## intermetallic W$_{2}$Ru$_{3}$Ir$_{3}$ [P$\bar{6}$m2], Ta$_{W}$ center (site 1 of 2), 1-in-6 replacement
rMS-RPBEl results
density of states within about 0.4 eV of the Fermi level: 0.618 states/eV per atom

## ordered Ga$_{0.8}$Al$_{0.2}$Sb [Cm]
GGA-PBEsol results
lattice constant a: 7.507 Å
lattice constant b: 4.334 Å
lattice constant c: 17.82 Å